Simulation summary

- Nb6BiSb (Fmmm): r2SCAN ΔEf 0.1 eV/atom
- Ta2MoN5 (P-1): r2SCAN ΔEf -0.9 eV/atom